When the band of the Si-O stretch of OH bonded to Si (mixed with the bend of OH bonded to Si; motion of the slab's own bonds; 9 modes per cell) at the reacting site before the step O-H* + Hf(OMe)4 → O-Hf(OMe)3* + MeOH on (101) surface of α-cristobalite SiO2 with 4.9 Q³ silanols/nm² (simulation cell of 1.6 nm²) is calculated with DFT (PBEsol) (remark: not checked against measurements), the IR intensity per cell with the field normal to the surface is 580 km/mol.
When the band of the umbrella of CH3 bonded to Si (3 modes per cell) at the reacting site before the step O-SiMe3* + TiCl4 → O-TiCl3* + SiMe3Cl (earlier: SiMe3(NMe2) binds at O-H and loses NMe2 as HNMe2) on hydroxylated α-Al2O3(0001) slab bearing 15.3 bridging OH per square nanometer of surface (simulation cell of 1.4 nm²) is calculated with DFT (PBEsol) (remark: not checked against measurements), the IR intensity per cell with the field normal to the surface is 34 km/mol.
We ran DFT (PBEsol) on the band of the Mo-Cl stretch of Cl bonded to Mo (one mode per cell) at the reacting site after the step MoO2Cl2 → MoO2Cl* + Cl* on bare InAs(110) (1.6 nm² cell) (remark: not checked against measurements; the product may have lower forms; rough, from few k-points) and found that its total in-plane IR intensity per cell (both components added) is 1.3 km/mol.
When the band of the antisymmetric As-H stretch of AsH2 bonded to Si (one mode per cell) at the reacting site after the step AsH3(g) → AsH2* + H* (at the two atoms of one dimer (bare Si and bare Si)) on clean Si0.25Ge0.75(001) with the 2×1 reconstruction (simulation cell of 2.5 nm²) is calculated with r2SCAN+rVV10 (remark: not checked against measurements; the product may have lower forms), the IR intensity per cell with the field normal to the surface is 2.6 km/mol.
We ran DFT (PBEsol) on the band of the Si-N stretch of NH bonded to C and Si (mixed with the rock of SiH2 bonded to N and O; one mode per cell) at the reacting site before the step O-SiH2(NHtBu)* + H2O → O-SiH2(OH)* + tBuNH2 (earlier: SiH2(NHtBu)2 binds at O-H and loses NHtBu as tBuNH2) on amorphous InGaZnO4 with 6.9 OH/nm² (simulation cell of 1.2 nm²) (remark: not checked against measurements; one small patch, and a learned potential made the glass) and found that its IR intensity per cell with the field normal to the surface is 3.9 km/mol.
We ran rev-vdW-DF2 on the band of the O-H stretch of weakly hydrogen-bonded OH bonded to Si (one mode per cell) at the reacting site after the step O-H* + HfCl4 → O-HfCl3* + HCl on Si(111) with a full monolayer of OH groups in on-top sites (simulation cell of 1.2 nm²) (remark: not checked against measurements; an idealized termination; the product may have lower forms) and found that its IR intensity per cell with the field normal to the surface is 130 km/mol.
When the band of the antisymmetric Pt-C stretch of CH3 bonded to Pt (mixed with the skeletal bend at CH bonded to two C and Pt; 3 modes per cell) at the reacting site after the step Pt(MeCp)Me3 → C9H15Pt* + H* (Pt(MeCp)Me3 dissociates at a C-H bond of the ring's methyl) on p(2×2)-O on Ru(0001) at a quarter monolayer in hcp hollows (simulation cell of 1.0 nm²) is calculated with r2SCAN+rVV10 (remark: not checked against measurements; the product may have lower forms), the IR intensity per cell with the field normal to the surface is 2.6 km/mol.
When the band of the rock of CH3 bonded to Si (the 2nd highest in wavenumber of 3 such; one mode per cell) at the reacting site after the step N-H* + SiMe3Cl → N-SiMe2Cl* + CH4 on β-Si3N4(0001) with 6.0 NH2 and 6.0 NH per nm² (1.5 nm² cell) is calculated with HSE06-D3(BJ) (remark: not checked against measurements; the product may have lower forms), the IR intensity per cell with the field normal to the surface is 2.6 km/mol.
We ran DFT (PBEsol) on the band of the antisymmetric Mo-C stretch of C bonded to Co, three Mo and O (the higher in wavenumber of 2 such; one mode per cell) at the reacting site after the step CoCp(CO)2 → Co(C5H5)(CO)* + CO* on bare molybdenum (110) substrate (simulation cell of 1.1 nm²) (remark: not checked against measurements; the product may have lower forms) and found that its IR intensity per cell with the field normal to the surface is 0.3 km/mol.
When the band of the Hf-Cl stretch of Cl bonded to Hf (mixed with the antisymmetric Zr-O stretch of O bonded to Hf and two Zr; one mode per cell) at the reacting site after the step O-H* + HfCl4 → O-HfCl3* + HCl on hydroxylated monoclinic ZrO2(-111), with 4.5 bridging OH per nm² (1.3 nm² cell) is calculated with DFT (PBEsol) (remark: not checked against measurements; the product may have lower forms; less sure, as it couples to atoms that were held), the IR intensity per cell with the field normal to the surface is 4.7 km/mol.
When the band of the C-H stretch of CH3 bonded to N (the 3rd highest in wavenumber of 3 such; 2 modes per cell) at the reacting site after the step SiMe3(NMe2) → SiMe3* + NMe2* on clean MgO(100) (simulation cell of 1.4 nm²) is calculated with HSE06-D3(BJ) (remark: not checked against measurements; the product may have lower forms), the IR intensity per cell with the field normal to the surface is 50 km/mol.
When the band of the O-H stretch of OH bonded to Hf (one mode per cell) at the reacting site before the step O-H* + Ru(EtCp)(dmpd) → O-Ru(EtCp)* + Hdmpd (dmpd = 2,4-dimethylpentadienyl) on hydroxylated m-HfO2(-111) surface (OH coverage: 2.3 nm⁻² terminal, 2.3 nm⁻² bridging) (simulation cell of 1.3 nm²) is calculated with r2SCAN+rVV10 (remark: not checked against measurements), the IR intensity per cell with the field normal to the surface is 13 km/mol.